Computed values

melt-quenched amorphous InGaZnO4 (quench rate 270 K/ps), O atom (bonded to 1 Ga and 2 Zn; 2.73 Å from the defect) at interstitial H (charge +1; as a hydroxyl; nearest metals Ga at 2.5 Å, Zn at 2.5 Å, Ga at 2.7 Å, Ga at 3.4 Å and In at 3.4 Å) | r2SCAN (remark: not checked against measurements; a learned potential made the glass; without the cell's charged background, about 0.2 eV higher per unit of positive charge; with the core hole its sign may differ) | O 1s XPS binding energy shift (initial-state approximation) referenced to the mean of all O sites in the defect-free film: 0.11 eV | change in the atom's initial-state O 1s binding energy on introducing the defect: 0.24 eV